{"formula": "KBaAgHfS4", "sg": "P-42c", "xc": "optB88-vdW", "calculated energy band gap [eV]": 1.7}
{"formula": "Ba3SrNb2O9", "sg": "P-3m1", "case": "+1.2% uniaxial strain along [11-20]", "xc": "r2SCAN", "average transverse strain [%]": -0.406}
{"formula": "Ti2Pd3", "sg": "No. 63", "xc": "optB88-vdW", "calculated energy band gap [eV]": 0.0}
{"formula": "IrMn3Ag2", "sg": "No. 6", "xc": "r2SCAN", "cell volume per atom [A^3/atom]": 16}
{"formula": "Mn2GeSe4", "sg": "No. 121", "xc": "MACE-MPA-0 (machine-learned potential)", "lowest optical phonon frequency at Γ (imaginary shown as negative) [cm^-1]": 52.88}
{"formula": "Ca2FeN2", "sg": "No. 12", "xc": "r2SCAN", "remark": "not the ground state", "DOS spin polarization near E_F [%]": -47.81, "highest spin magnetic moment among all atomic sites [Bohr magnetons]": 1.718}
{"formula": "Ta2CrRu", "sg": "P4/mmm", "xc": "PET-OMat-S (machine-learned potential)", "remark": "without LO-TO splitting", "highest optical phonon frequency at Γ [cm^-1]": 281}
{"formula": "Sc2IrCu", "sg": "Fm-3m", "xc": "optB86b-vdW", "D(E) averaged from about 0.2 eV below to about 0.2 eV above E_F [states/eV per atom]": 0.600, "average v_F [10⁵ m/s]": 4.780, "isotropic shear modulus μ (Hill approximation) [GPa]": 48.56, "Young's modulus (Voigt–Reuss–Hill average) [GPa]": 130.0, "elastic modulus C11 [GPa]": 176.8, "elastic modulus C12 [GPa]": 112.4}
{"formula": "MgNiO2", "sg": "No. 47", "xc": "HSE06", "highest spin magnetic moment among all atomic sites [Bohr magnetons]": 1.689}
{"formula": "SrReF6", "sg": "No. 166", "xc": "AM05", "remark": "doubtful: it includes the strain energy of another functional's geometry", "formation enthalpy [eV per atom]": -2.6}
{"formula": "Ti4NiAg", "sg": "No. 123", "case": "(110) biaxial strain, ε_∥ = +2%, ε_⊥ = 0", "xc": "LDA", "D(E) averaged from about 0.2 eV below to about 0.2 eV above E_F [states/eV per atom]": 0.763}
{"formula": "IrNi5CuAg", "sg": "No. 71", "xc": "PBEsol", "D(E) averaged from about 0.2 eV below to about 0.2 eV above E_F [states/eV per atom]": 1.501, "DOS spin polarization near E_F [%]": -27.02, "highest spin magnetic moment among all atomic sites [Bohr magnetons]": 0.230}
{"formula": "Pt2NiSi3", "sg": "No. 160", "case": "(11-20) biaxial strain, ε = -2%", "xc": "r2SCAN", "out-of-plane strain ε_⊥ for the (11-20) orientation [%]": 2.824}
{"formula": "CdGeTeO6", "sg": "No. 162", "case": "(0001) biaxial strain, ε = -1.5%", "xc": "r2SCAN+D3(BJ)", "out-of-plane strain ε_⊥ for the (0001) orientation [%]": 1.310}
{"formula": "Co2C", "sg": "Pnnm", "case": "+1.6% uniaxial strain along [001], other dimensions held", "xc": "PBEsol", "D(E) averaged from about 0.2 eV below to about 0.2 eV above E_F [states/eV per atom]": 0.956, "energy relative to the unstrained structure [meV per atom]": 2.855, "applied uniaxial stress (σ > 0 for tension) [GPa]": 7.029}
{"formula": "HfSn2S6", "sg": "No. 162", "xc": "r2SCAN+rVV10", "unit-cell parameter a [Å]": 6.340, "unit-cell edge length c [Å]": 5.975, "mass density [g/cm3]": 4.857, "mean distance to the closest neighbouring atom [Å]": 2.566}
{"formula": "Zr8Co3Cu", "sg": "No. 21", "case": "(010) biaxial strain, ε = +0.5%", "xc": "r2SCAN", "unit-cell parameter a [Å]": 5.428, "unit-cell parameter b [Å]": 9.037, "unit-cell edge length c [Å]": 9.035, "mass density [g/cm3]": 7.270, "mean distance to the closest neighbouring atom [Å]": 2.701, "d_min(Zr–first shell) [Å]": 2.670}
{"formula": "Ir5RhCo10", "sg": "No. 21", "xc": "PBEsol", "remark": "doubtful", "net magnetization [μB per atom]": 0.8}
{"formula": "ZrSPo", "sg": "No. 62", "case": "+1% strain applied along the [100] axis", "xc": "r2SCAN+D3(BJ)", "unit-cell parameter a [Å]": 6.693, "unit-cell parameter b [Å]": 3.852, "unit-cell edge length c [Å]": 13.28, "mass density [g/cm3]": 6.445, "mean distance to the closest neighbouring atom [Å]": 2.698, "d_min(Zr–first shell) [Å]": 2.539}
{"formula": "Ge3Si2C", "sg": "No. 156", "case": "(10-10) biaxial strain, ε = +1%", "xc": "r2SCAN", "unit-cell edge length c [Å]": 18.67, "mass density [g/cm3]": 4.288, "mean distance to the closest neighbouring atom [Å]": 2.194, "d_min(Ge–first shell) [Å]": 2.032, "longest center-to-vertex distance in the Ge coordination polyhedron [Å]": 2.485, "out-of-plane strain ε_⊥ for the (10-10) orientation [%]": -0.531}
{"formula": "LaScCu2O4", "sg": "P-3m1", "xc": "GAM", "remark": "without LO-TO splitting", "highest optical phonon frequency at Γ [cm^-1]": 653}
{"formula": "CrAu3", "sg": "No. 194", "case": "90° spiral spin structure", "xc": "optB86b-vdW", "D(E) averaged from about 0.4 eV below to about 0.4 eV above E_F [states/eV per atom]": 0.467, "highest spin magnetic moment among all atomic sites [Bohr magnetons]": 3.702, "energy relative to the ferromagnetically initialized state [meV per Cr atom]": -76.52}
{"formula": "Sc5MnPd4", "sg": "No. 123", "xc": "SevenNet-l3i5 (machine-learned potential)", "remark": "without LO-TO splitting", "highest optical phonon frequency at Γ [cm^-1]": 270}
{"formula": "Hf2RuGe2", "sg": "P4/mbm", "xc": "PBEsol", "formation enthalpy [eV per atom]": -0.7}
{"formula": "CoPtCuAl5", "sg": "No. 99", "xc": "PBEsol+DMFT", "largest screened d-shell local moment in the paramagnetic phase [Bohr magnetons]": 0.283, "max. instantaneous d moment [Bohr magnetons]": 1.296, "mass enhancement factor": 1.275}
{"formula": "ZnSn2HgSe4", "sg": "No. 10", "xc": "HSE06", "D(E) averaged from about 0.2 eV below to about 0.2 eV above E_F [states/eV per atom]": 0.179}
{"formula": "HfPdAgAl", "sg": "No. 216", "xc": "optB86b-vdW", "D(E) averaged from about 0.4 eV below to about 0.4 eV above E_F [states/eV per atom]": 0.422}
{"formula": "Au2Ag2Ga", "sg": "No. 127", "case": "uniaxial strain ∥ [110]: -3%, transverse dimensions constant", "xc": "PBEsol", "calculated energy band gap [eV]": 0.0}
{"formula": "BaPt2Ge", "sg": "P63/mmc", "xc": "r2SCAN", "cell volume per atom [A^3/atom]": 24}
{"formula": "RhIn2", "sg": "Fm-3m", "xc": "r2SCAN", "bulk modulus B_0 [GPa]": 107}
{"formula": "Pd4NiCuSn2", "sg": "Pmmm", "case": "+1.5% shear strain between [010] and [001]", "xc": "MACE-MPA-0 (machine-learned potential)", "energy relative to the unstrained structure [meV per atom]": 0.654, "τ_shear [GPa]": 0.891}
{"formula": "Cd7Al", "sg": "Fm-3m", "xc": "PBEsol+D3(BJ)-ATM", "remark": "doubtful", "D(E) averaged from about 0.2 eV below to about 0.2 eV above E_F [states/eV per atom]": 0.326}